Q: What does r2SCAN meta-GGA give for Ta2MoO8 (Cmm2) (+1.6% biaxial strain in the (100) plane)?
A: The a is 3.757 Å, the unit-cell edge length b is 20.98 Å, the unit cell dimension c is 3.958 Å, the ρ is 6.237 g cm⁻³, the avg. NN distance rNN is 1.869 Å and the shortest center-to-vertex distance in the O coordination polyhedron is 1.713 Å.

Q: What does PBEsol+DMFT give for Pd3RhNi (Cm)?
A: The theoretical Eg is 0.00 eV.

Task: estimate the MACE-MPA-0 (machine-learned potential) result for orthorhombic As1 Co1 Sc2 (Amm2, no. 38) (+1.2% biaxial strain in the (010) plane).
Answer: E_strain 2.598 meV/atom and half-trace of the in-plane stress tensor (compression negative) 1.973 GPa

Task: estimate the BEEF-vdW result for trigonal S8 Ti1 V1 Zr2 (P-3m1, no. 164).
Answer: maximum spin magnetic moment on a single atom 1.183 μB

Q: What does MS2 give for tetragonal Ba2 O5 Sc2 (P4/mmm, no. 123)?
A: The CBM effective mass is 0.72 m_e.

Q: What does PET-OMat-S (machine-learned potential) give for MnPd2Sn (Fm-3m)?
A: The incompressibility is 121 GPa.

Task: estimate the r2SCAN meta-GGA result for tetragonal Au5 Pb1 Zn4 (P4/mmm, no. 123).
Answer: ρ 13.94 g cm⁻³, avg. NN distance rNN 2.759 Å, a 3.210 Å, unit cell dimension c 16.80 Å and average of the 14 shortest interatomic distances from the Pb site 3.334 Å

Q: What does DFT (PBEsol) give for hexagonal C1 Ge1 Zr2 (P63/mmc, no. 194) (on the lattice of Zr2PbC)?
A: The density of states N(E) averaged over approximately EF ± 0.2 eV is 0.437 states/eV per atom.

Task: estimate the HSE06 hybrid DFT result for tetragonal F4 Tl2 V1 (I4/mmm, no. 139) (-3% biaxial strain in the (110) plane).
Answer: theoretical Eg 1.29 eV

Q: What does MS0 give for cubic Hf1 Ni4 Pt1 (F-43m, no. 216) (+3.38% shear strain between [001] and [110])?
A: The density of states N(E) averaged over approximately EF ± 0.2 eV is 0.819 states/eV per atom.

Task: estimate the r2SCAN+D3(BJ) result for monoclinic C12H8AuN5O3 (C2, no. 5).
Answer: formation energy per atom 0.01 eV atom⁻¹

Task: estimate the r2SCAN meta-GGA result for B-Ta2O5 (+1.5% uniaxial strain along [100]).
Answer: E_strain 2.121 meV/atom and uniaxial stress σ (positive in tension) 3.969 GPa

Q: What does HSE06 hybrid DFT give for MnRu2PdCo2 (P4mm) (on the lattice of MnFe2PdCo2)?
A: The theoretical Eg is 0.00 eV.

Q: What does r2SCAN meta-GGA give for monoclinic Fe5 S8 V1 (Pm, no. 6) (at 5 GPa)?
A: The a is 8.477 Å, the unit-cell edge length b is 3.189 Å, the unit cell dimension c is 8.594 Å, the ρ is 4.773 g cm⁻³, the avg. NN distance rNN is 2.189 Å and the shortest center-to-vertex distance in the V coordination polyhedron is 2.188 Å.

Task: estimate the r2SCAN+SOC result for rhombohedral Br6 K1 Mn1 (R-3, no. 148).
Answer: density of states N(E) averaged over approximately EF ± 0.2 eV 0.997 states/eV per atom, maximum spin magnetic moment on a single atom 3.224 μB and highest atom-resolved orbital moment mL in absolute value 0.043 μB

Task: estimate the evGW@r2SCAN result for orthorhombic Ge3 Se1 Te2 (Immm, no. 71) (remark: doubtful: the gap is so narrow that the bands may be crossed or inverted).
Answer: theoretical lowest direct bandgap 0.106 eV

Q: What does DFT (PBEsol) give for tetragonal Cu2 Se4 Si1 (I-42m, no. 121) (+2.4% biaxial strain in the (110) plane, other dimensions held)?
A: The theoretical Eg is 0.00 eV.

Task: estimate the DFT (PBEsol) result for hexagonal As1 C2 Sn1 Ta4 (P-6m2, no. 187) (+2.4% biaxial strain in the (0001) plane).
Answer: V/N 15.0 Å³/atom

Task: estimate the DFT (PBEsol) result for a sheet of NbWTe4 (+2% uniaxial strain in its plane, at right angles to a shortest lattice vector).
Answer: workfunction 5.00 eV

Task: estimate the DFT (PBEsol) result for orthorhombic Cr1 Ga2 O8 Te1 (Cmmm, no. 65) (-2.4% biaxial strain in the (001) plane).
Answer: density of states N(E) averaged over approximately EF ± 0.4 eV 0.177 states/eV per atom, spin polarization near EF 86.84 %, maximum spin magnetic moment on a single atom 1.947 μB and half-trace of the in-plane stress tensor (compression negative) -9.262 GPa

Q: What does WC give for TaRu (P4/mmm) (-1.5% uniaxial strain along [001])?
A: The R(589 nm) is 51.86 %, the index of refraction at 589 nm is 4.218, the extinction coefficient at 589 nm is 2.796, the index of refraction at 193 nm is 1.258 and the extinction coefficient at 193 nm is 3.161.

Task: estimate the rMS-RPBEl result for BaMn2PBi (I4mm) (remark: not the ground state; doubtful: it includes the strain energy of another functional's geometry).
Answer: formation energy per atom -0.37 eV atom⁻¹

Task: estimate the r2SCAN+D3(BJ) result for monoclinic Mo1 Se2 (P21/m, no. 11).
Answer: V/N 21.3 Å³/atom

Q: What does DFT (PBEsol) give for rhombohedral Hf1 N4 Ti2 Zr1 (R3m, no. 160)?
A: The V/N is 10.5 Å³/atom.